First-principles data

Crystal	System	Method	Remark	Result
amorphous Ga-Zn-O with Ga:Zn = 5:1	O atom (bonded to 3 Ga; to 4 Ga without the defect; 3.39 Å from the defect) at interstitial H (charge -1; as H on metal; nearest metals Ga at 1.6 Å, Ga at 2.4 Å, Ga at 2.9 Å, Ga at 3.0 Å and Zn at 3.1 Å)	HSE06 on r²SCAN geometries	such values missed their lab check; a learned potential made the glass; usually not the lowest form at this charge	¹⁷O QCC (C_Q) 3.50 MHz
amorphous In-Ga-Zn-O (In:Ga:Zn = 1:3:2)	O atom (bonded to 1 In, 2 Ga and 1 Zn; 2.60 Å from the defect) at an O vacancy (charge +2; the missing O was bonded to 1 In, 1 Ga and 1 Zn; nearest metals Zn at 1.7 Å, Ga at 2.0 Å, In at 2.3 Å, Ga at 2.6 Å and Ga at 2.8 Å)	LAK on r²SCAN geometries	such values missed their lab check; a learned potential made the glass	¹⁷O QCC (C_Q) 4.72 MHz
amorphous In-Ga-Zn-O (In:Ga:Zn = 2:1:1)	O atom (bonded to 2 In and 1 Zn; 3.39 Å from the defect) (the lower in coupling of 2 such) at an O vacancy (charge +2; the missing O was bonded to 4 In; nearest metals In at 2.1 Å, In at 2.2 Å, In at 2.6 Å, In at 2.9 Å and In at 3.5 Å)	r2SCAN	such values missed their lab check; a learned potential made the glass	¹⁷O QCC (C_Q) 3.24 MHz; electric field gradient asymmetry parameter 0.65
InGaZnO4 in a low-density amorphous state at 4.75 g/cm³	O atom (bonded to 2 In and 1 Ga; 3.47 Å from the defect) at an O vacancy holding one H (charge -1; as H on metal; the missing O was bonded to 3 In; nearest metals In at 1.6 Å, In at 1.9 Å, In at 2.1 Å, Zn at 3.0 Å and Zn at 3.3 Å)	r2SCAN	such values missed their lab check; a learned potential made the glass; it may ionize in a larger cell; metals trap two of the electrons, and in HSE06 such forms are almost never as stable as charge +1	¹⁷O QCC (C_Q) 5.19 MHz; electric field gradient asymmetry parameter 0.07
amorphous Ga-Zn-O with Ga:Zn = 1:2	O atom (bonded to 2 Ga at 1.80 to 1.81 Å), defect-free, melt-quenched sample 2	r²SCAN with semicore states	such values missed their lab check; a learned potential made the glass; the sign means little, as η is near 1	¹⁷O QCC (C_Q) -4.69 MHz
amorphous form of Ga2O3	O atom (bonded to 3 Ga; 3.84 Å from the defect) at interstitial H (charge -1; as a hydroxyl; nearest metals Ga at 2.4 Å, Ga at 2.4 Å, Ga at 2.8 Å, Ga at 3.2 Å and Ga at 3.4 Å)	r2SCAN	such values missed their lab check; a learned potential made the glass; metals trap two of the electrons, and in HSE06 such forms are almost never as stable as charge +1; includes a lasting rearrangement of the glass	¹⁷O QCC (C_Q) 4.76 MHz; electric field gradient asymmetry parameter 0.41
amorphous In-Ga oxide (In:Ga = 1:1)	O atom (bonded to 4 In; 3.62 Å from the defect) at interstitial H (charge +1; as a hydroxyl; nearest metals Ga at 2.3 Å, Ga at 2.3 Å, Ga at 2.5 Å, Ga at 2.9 Å and In at 3.2 Å)	LAK on r²SCAN geometries	such values missed their lab check; a learned potential made the glass	¹⁷O QCC (C_Q) 1.50 MHz
amorphous In-Ga-Zn-O (In:Ga:Zn = 1:1:2)	O atom (bonded to 2 In and 2 Zn; 3.18 Å from the defect) at interstitial H (charge +1; as a hydroxyl; nearest metals Zn at 2.2 Å, Zn at 2.4 Å, Zn at 2.5 Å, Ga at 2.5 Å and In at 2.7 Å)	HSE06 on r²SCAN geometries	such values missed their lab check; a learned potential made the glass	¹⁷O QCC (C_Q) 1.79 MHz
amorphous In-Ga-Zn-O (In:Ga:Zn = 1:1:4)	O atom (bonded to 2 Ga and 1 Zn at 1.85 to 2.01 Å), defect-free, melt-quenched sample 1	r²SCAN with semicore states	such values missed their lab check; a learned potential made the glass	¹⁷O QCC (C_Q) 4.26 MHz
amorphous In-Ga-Zn-O (In:Ga:Zn = 3:1:1)	O atom (bonded to 2 In and 2 Zn; to 1 In, 1 Ga and 1 Zn without the defect; 2.91 Å from the defect) at interstitial H (charge -1; as a hydroxyl; nearest metals Zn at 2.3 Å, Zn at 2.4 Å, Ga at 2.5 Å, Ga at 2.6 Å and In at 2.6 Å)	r2SCAN	such values missed their lab check; a learned potential made the glass; it may ionize in a larger cell; metals trap two of the electrons, and in HSE06 such forms are almost never as stable as charge +1	¹⁷O QCC (C_Q) -3.31 MHz; electric field gradient asymmetry parameter 0.84
amorphous In-Ga-Zn-O (In:Ga:Zn = 3:1:2)	O atom (bonded to 4 In; 3.49 Å from the defect) at an O vacancy (charge +2; the missing O was bonded to 3 In and 1 Zn; nearest metals Zn at 1.9 Å, In at 2.3 Å, In at 2.4 Å, In at 2.6 Å and In at 3.4 Å)	r2SCAN	such values missed their lab check; a learned potential made the glass; includes a lasting rearrangement of the glass	¹⁷O QCC (C_Q) -1.24 MHz; electric field gradient asymmetry parameter 0.66
amorphous In-Ga oxide (In:Ga = 2:1)	O atom (bonded to 3 In; 3.97 Å from the defect) at interstitial H (charge +1; as a hydroxyl; nearest metals Ga at 2.4 Å, In at 2.4 Å, Ga at 2.6 Å, Ga at 2.6 Å and In at 2.8 Å)	LAK on r²SCAN geometries	such values missed their lab check; a learned potential made the glass; includes a lasting rearrangement of the glass	¹⁷O QCC (C_Q) -3.45 MHz
amorphous In-Ga-Zn-O (In:Ga:Zn = 4:1:1)	O atom (bonded to 3 In and 1 Ga; 2.57 Å from the defect) at interstitial H (charge +1; as a hydroxyl; nearest metals Zn at 2.3 Å, In at 2.6 Å, Ga at 2.7 Å, In at 2.7 Å and In at 2.9 Å)	r2SCAN	such values missed their lab check; a learned potential made the glass; includes a lasting rearrangement of the glass	¹⁷O QCC (C_Q) -2.17 MHz; electric field gradient asymmetry parameter 0.22
amorphous In-Ga-Zn-O (In:Ga:Zn = 4:2:3)	O atom (bonded to 2 In and 1 Ga; to 3 In and 1 Ga without the defect; 3.36 Å from the defect) at interstitial H (charge -1; as a hydroxyl; nearest metals Zn at 2.5 Å, In at 2.7 Å, In at 2.7 Å, In at 2.9 Å and Ga at 3.1 Å)	LAK on r²SCAN geometries	such values missed their lab check; a learned potential made the glass; it may ionize in a larger cell; metals trap two of the electrons, and in HSE06 such forms are almost never as stable as charge +1; the sign means little, as η is near 1	¹⁷O QCC (C_Q) -3.80 MHz
amorphous In-Ga-Zn-O (In:Ga:Zn = 1:2:1)	O atom (bonded to 1 In, 1 Ga and 1 Zn; 3.22 Å from the defect) at an O vacancy (charge +2; the missing O was bonded to 1 In, 2 Ga and 1 Zn; nearest metals Ga at 2.4 Å, Zn at 2.5 Å, In at 2.5 Å, Ga at 2.8 Å and Ga at 3.6 Å)	LAK on r²SCAN geometries	such values missed their lab check; a learned potential made the glass	¹⁷O QCC (C_Q) 4.55 MHz
amorphous In-Zn oxide (In:Zn = 1:3)	O atom (bonded to 2 In and 2 Zn at 1.99 to 2.18 Å) (the lower in coupling of 2 such), defect-free, quenched sample 3	HSE06 on r²SCAN geometries	such values missed their lab check; a learned potential made the glass	¹⁷O QCC (C_Q) -2.01 MHz